Computed values

With HSE06, we obtain for TiPdAuIn [F-43m] a density of electronic states g(E) within roughly 0.2 eV on either side of the Fermi level of 0.419 states/eV per atom and an average Fermi velocity of 5.734 10⁵ m/s. With rVV10, we obtain for PtSe2 [R-3m] (at 1 GPa) a density of electronic states g(E) within roughly 0.2 eV on either side of the Fermi level of 0.112 states/eV per atom. Calculations on Ge2TeSe6 [C2/m] (on the lattice of Sn2TeSe6) with OFR2 yield a density of electronic states g(E) within roughly 0.2 eV on either side of the Fermi level of 0.116 states/eV per atom. Calculations on SrRhGa6 [P4/mmm] with r2SCAN yield a density of electronic states g(E) within roughly 0.2 eV on either side of the Fermi level of 0.306 states/eV per atom. Calculations on SnPbGe2 [Pmc21] (-0.8% (001) biaxial strain) with r2SCAN yield a density of electronic states g(E) within roughly 0.2 eV on either side of the Fermi level of 0.068 states/eV per atom, an E(ε) − E(0) of 1.406 meV atom⁻¹ and an average in-plane stress (σxx + σyy)/2 (tensile > 0) of -0.933 GPa. Calculations on Ta2W2Mo [I4mm] (uniaxial strain ε = +3% along [100]) with r2SCAN+SOC yield a density of electronic states g(E) within roughly 0.2 eV on either side of the Fermi level of 0.497 states/eV per atom. With PBEsol+D3(BJ), we obtain for AuAg [I41/amd] a density of electronic states g(E) within roughly 0.2 eV on either side of the Fermi level of 0.271 states/eV per atom and an average Fermi velocity of 11.99 10⁵ m/s. Calculations on CoAgSn2 [P-3m1] with TM (remark: doubtful: the cell isn't fully relaxed) yield a density of electronic states g(E) within roughly 0.2 eV on either side of the Fermi level of 0.619 states/eV per atom and an average Fermi velocity of 5.570 10⁵ m/s.